When the gas-phase protolysis Ni(CH2CHCH2)Cp + CH3C(O)OH → Ni(CH2CHCH2)(CH3C(O)O) + CpH is calculated with PW6B95-D3(BJ)//ωB97X-D3(BJ) (remark: the same calculation in ωB97M-V missed its lab check on activation energies; part of the path wasn't followed, so the barrier may be higher), the 298 K activation enthalpy for the singlet channel measured from the separated-reactant asymptote is 66.8 kJ mol⁻¹. When an O atom (neighbours Zn at 2.13 Å (which has 4 O), In at 2.16 Å (6 O), In at 2.16 Å (5 O), In at 2.24 Å (6 O); 1.73 Å from the defect) at an O vacancy (charge +2; the missing O was bonded to 3 In and 1 Zn; nearest metals Zn at 2.0 Å, In at 2.4 Å, In at 2.5 Å, In at 2.6 Å and In at 3.3 Å) in amorphous ternary oxide containing indium and zinc in a mole ratio of 2 to 1 is calculated with HSE06 on r²SCAN geometries (remark: such values missed their lab check; a learned potential made the glass), the nuclear quadrupole coupling constant C_Q of ¹⁷O is 2.58 MHz and the quadrupolar asymmetry parameter η_Q is 0.30. We ran r²SCAN+rVV10//rev-vdW-DF2 on Si2Cl6 adsorbed on Si-terminated C54-TiSi2(111) precovered with 5.1 I per nm² (1.36 nm² cell) (remark: the same calculation in rev-vdW-DF2 missed its lab check on clean surfaces) and found that its adsorption energy ΔE_ads (exothermic negative) is -0.52 eV and its coverage-induced change in adsorption energy from the clean surface (positive if weaker) is -0.02 eV. When a C atom (in C4H13N2Si; bonded to 3 H and N; one of 4 alike) of the adsorbed product of the step N-H* + SiH(NMe2)3 → N-SiH(NMe2)2* + HNMe2 on AlN(10-10) with one NH2 adsorbed at each top-layer Al site and one H at each top-layer N site (coverage 1.08 per nm²) is calculated with r²SCAN on r²SCAN+rVV10 geometries (remark: the product may have lower forms), the net Bader charge of the carbon atom in the ground state is 0.41 e, the q_Bader(C) with the core hole (hole charge included) is -0.75 e, the increase in the adsorbate's Bader electron population with the core hole (an overestimate of the charge transfer) is 0.09 and the spread of the C 1s initial-state shifts across like atoms (highest minus lowest) is 0.17 eV. We ran transition-state theory on HSE06-D3(BJ)//r²SCAN+rVV10 with a ωB97M-V cluster correction on the reaction In(CH3)3(g) → In(CH3)2* + CH3* (dissociative adsorption) at two bonded surface atoms (bare Ge and bare Ge) on otherwise H-passivated Ge(110) surface (1.36 nm² cell) (remark: r2SCAN+rVV10 missed its lab check on barriers) and found that its log10 of the surface reaction rate constant in s⁻¹, starting from the adsorbed state, at 300 °C is 10.4, its log10 of the surface reaction rate constant in s⁻¹, starting from the adsorbed state, at 400 °C is 10.6 and its log10 of the surface reaction rate constant in s⁻¹, starting from the adsorbed state, at 500 °C is 10.8. We ran PBEsol + Kubo-Greenwood on random substitution of copper by nickel in Cu (space group Fm-3m) (25.0 per 100 lattice sites, atoms at rest, averaged over directions) and found that its ρ_0 is 14.6 μΩ·cm and its residual resistivity per unit defect concentration is 0.58 μΩ cm per % of sites. We ran r²SCAN+rVV10 on a bilayer of H-WSTe (S-W-Te from the bottom) in AbA CaC stacking (sites lettered from the bottom, anions in capitals) (remark: not checked against measurements; rough, as the gap is nearly or fully closed) and found that its energy relative to AbA BcB stacking is 13.71 meV per unit cell, its potential step (top vacuum minus bottom vacuum) is 2734.1 mV and its transferred electron density Δn (bottom layer → top layer) is 5.31 ×10¹² cm⁻². When Cu on Si's site in Mo3Si (space group Pm-3n) (rich limits set by the pure elements or spontaneous vacancies, ignoring other compounds) is calculated with PBEsol on r²SCAN geometries (remark: not checked against measurements), the Cu impurity formation energy in the Mo-rich limit, referenced to bulk Cu is 0.12 eV and the Cu impurity formation energy in the Si-rich limit, referenced to bulk Cu is 1.60 eV. When substitutional Y on the Zr site neighboring substitutional Cl on the O site in monoclinic ZrO2 (charge 0, on the O site with 3 Zr at 2.05 to 2.16 Å, atom: Cl with 4 Zr at 2.44 to 3.28 Å, 9 O at 2.62 to 3.02 Å and 1 Y at 2.69 Å, part of the defect) is calculated with PBEsol ΔSCF on r²SCAN geometries (remark: such values missed their lab check, which had only other elements), the ΔE_B(Cl 2p) relative to Cl_O (q = +1) is -0.25 eV. We ran HSE06-D3(BJ)//r²SCAN+rVV10 on the reaction Ti* + WCl6(g) → [1 W in Ti's place, with 2 Cl adsorbed]* + TiCl4(g) at a top Ti atom (originally bonded to 5 O) on pristine anatase TiO2(101) (1.55 nm² cell) (remark: not checked against measurements) and found that its reaction energy of the conversion is -1.52 eV. We ran B3LYP-D4/C-PCM on the aqueous cleavage of the Si-N bond of Si(NH2)2(OH)-NHSiH3 (a cluster model of silicon nitride) by F⁻ (no further explicit waters, etchant at 1 mol/L, associative path) (remark: this method missed its lab check; with so few waters the barrier may be far off; ωB97M-V's Si-N barriers are far below those from measured etch rates) and found that its increase in Gibbs energy at 25 °C across the pair of points setting the barrier in ωB97M-V is 69.4 kJ mol⁻¹. When La- and V-codoped o-Hf0.5Zr0.5O2 (Pca2₁), La at 9.38% and V at 9.38% of the cation sublattice (stress-free, one quasi-random Hf13Zr13La3V3O64 cell) is calculated with r²SCAN+rVV10 (remark: the polar phase is strongly distorted), the effective coordination number of V is 4.4, the average length of bonds to V is 1.804 Å, the effective coordination number of O is 2.9 and the average length of bonds to O is 2.078 Å. We ran r2SCAN meta-GGA on the nitrogen vacancy with an added chlorine atom near the interface of Si3N4 deposited on the polar faces of Al0.25Ga0.75N (1.2 Å into the amorphous Si3N4 from interface 1, the metal face, (0001), of Al0.25Ga0.75N against Si3N4) (remark: one site in one model; shallow levels aren't counted; includes a wider rearrangement of the stack) and found that its q(E_F = E_VBM), Al0.25Ga0.75N is 2 e and its stable charge q at the Al0.25Ga0.75N conduction-band edge Fermi level position is 0.00 e. We ran r²SCAN+rVV10 on monolayer TaOBr2 in the NbOI2 structure (relaxed from a polar start) (remark: not checked against measurements; it has no polar well) and found that its Ta-O distance for Ta with 6 neighbors is 1.92 Å, its shortest Ta-Br bond distance (Ta coordination number 6) is 2.58 Å and its longest Ta–Br bond length (6-fold coordinated Ta) is 2.67 Å. We ran HSE06-D3(BJ)//r²SCAN+rVV10 on the reaction N-SiF3* + NH3 → N-SiF2(NH2)* + HF (co-reactant's ligand exchange; following N-H* + SiF4 → N-SiF3* + HF; the grafted Si is bonded to one NH of the surface) on (0001)-oriented beta-Si3N4 with surface concentrations of 6.0 NH2/nm2 and 6.0 NH/nm2 (1.50 nm² cell) (remark: not checked against measurements) and found that its binding energy of the reactant to the surface (negative if bound) is -0.51 eV, its reaction energy with reactants and products at infinite separation is 0.80 eV, its net energy change for adsorption plus surface reaction, starting from separated reactants and excluding product desorption is 0.03 eV and its desorption energy of the gas-phase product is 0.77 eV. We ran ωB97M-V/SMD//B3LYP-D4 with no outer waters on the aqueous conversion of [Ru(C6H4O2)3]³⁻ (octahedral, doublet, ligand bound by 6 phenolic O) to [Ru(C6H4O2)2(C6H5O2)(OH)]³⁻ (octahedral, doublet, ligand bound by 5 phenolic O, protonated at phenolic O) (balanced by liquid water; ligand, in any protonation state: catecholate) (remark: not checked against measurements) and found that its standard-state Gibbs free energy change (25 °C) is 13.3 kJ mol⁻¹. When Si (space group P6_3/mmc) (hexagonal-diamond structure, in shear on (0001) along [1-100], other stresses relaxed) is calculated with r2SCAN meta-GGA, the minimum eigenvalue of the acoustic tensor at 24.5% shear strain is 5.2 GPa. When vacancy-mediated Pd diffusion on the W sublattice in bcc W (path: the lowest for long-range travel) is calculated with RPBE, the migration barrier is 1.64 eV. We ran ωB97M-V//ωB97X-D3(BJ) on gaseous Mo(CO)5(py) (name: pentacarbonyl(pyridine)molybdenum) (remark: not checked against measurements) and found that its EA (vertical) is 0.39 eV, its adiabatic electron affinity (AEA) is 0.68 eV and its vertical detachment energy of the anion is 0.80 eV. We ran r2SCAN meta-GGA on an In atom (bonded to 6 O; 3.45 Å from the defect) at an O vacancy (charge +2; the missing O was bonded to 1 Ga and 3 Zn; nearest metals Zn at 2.0 Å, Zn at 2.0 Å, Ga at 2.2 Å, Zn at 2.8 Å and Ga at 3.0 Å) in In-Ga-Zn oxide (amorphous, 1:3:6 metal atomic ratio) (remark: such values missed their lab check, which had only other elements; a learned potential made the glass; includes a lasting rearrangement of the glass) and found that its C_Q (e²qQ/h) of ¹¹⁵In is 234 MHz and its quadrupolar asymmetry parameter η_Q is 0.31. We ran optB86b-vdW on r²SCAN geometries on Co on Al's site in Ru2Al3 (space group I4/mmm) (the lowest of the inequivalent sites, rich limits set by the pure elements or spontaneous vacancies, ignoring other compounds) (remark: not checked against measurements) and found that its Co impurity formation energy in the Ru-rich limit, referenced to bulk Co is 0.78 eV and its Co impurity formation energy in the Al-rich limit, referenced to bulk Co is 1.90 eV. We ran HSE06 hybrid DFT on O vacancy with added S near the amorphous HfO2/amorphous InGaZn4O7 interface (0.2 Å into the amorphous HfO2 from interface 1) (remark: one site in one model; shallow levels aren't counted; the passivant doesn't stay bonded at the defect; the defect moves or rebonds away from this site; includes a wider rearrangement of the stack; a more oxidized form may be more stable; its depth differs with its charge) and found that its stable charge state at the VBM of amorphous InGaZn4O7 is 6 e. When Pd on Nb's site in amorphous NbN (mean over sites) is calculated with PBEsol on r²SCAN geometries (remark: not checked against measurements; a learned potential made the glass; some hops end in hardly any well; only 2 sites gave a value; sites were chosen for an easy hop of the host's atom), the migration energy for exchange with a neighbouring Nb vacancy is 0.08 eV. When a Si interstitial in 3C-SiC (3C polytype, charge +2, Td symmetry, atom: the defect's Si, with 4 C and 6 Si as neighbours) is calculated with r2SCAN meta-GGA (remark: the ground state's spin is unsure; another spin is lower in r2SCAN), the maximum eigenvalue of the atom's 3×3 on-site Hessian block (all other atoms frozen) is 28.2 eV/Å², the intermediate principal value of the onsite force-constant tensor Φ_ii (all other atoms clamped) is 27.3 eV/Å² and the on-site force constant along the softest direction (all other atoms fixed) is 26.2 eV/Å².